Calculated properties

formula & system & theory & remark & result \\
\hline
N on C's site with added H near the interface of nitrided SiO2 on the polar faces of 4H-SiC & 3.8 Å into the 4H-SiC from interface 1, the Si face, (0001), of 4H-SiC against nitrided SiO2 & TASK & one site in one model; its depth differs with its charge; the same calculation in HSE06 missed its lab check & ε(+2/0) − E$_{VBM}$, 4H-SiC 1.08 eV \\
near-interface carbon interstitial in Al$_{2}$O$_{3}$/4H-SiC(0001) & d = 3.1 Å into a-Al$_{2}$O$_{3}$, interface 1 (4H-SiC Si face, (0001)), 1Al+2O bonded at charge +2, 4Al bonded at charge -4 & HISS & one site in one model; a metastable level in HSE06; its depth differs with its charge; the same calculation in HSE06 missed its lab check & ε(+2/+1) − E$_{VBM}$, 4H-SiC 1.35 eV; ε(+1/0) − E$_{VBM}$, 4H-SiC 1.34 eV \\